DFT results

MgMoF6 (C2/m, no. 12); HSE06+D3; volume 13 Å³/atom
SrPt3Ga2 (P6/mmm, no. 191); HSE06 hybrid DFT; bulk modulus 138 GPa
ScPtGaAl (Cmc21), (010) surface, 9.7 Å film; r2SCAN+SOC; density of states within about 0.2 eV of the Fermi level 0.516 states/eV per atom
ordered Hg0.25Zn0.75S0.625Se0.375 (R3m, no. 160), neutral V_S center (site 1 of 5), pure-element reservoirs, 48-atom supercell; PET-OMAD-S+D3(BJ) (machine-learned potential); formation energy 0.7 eV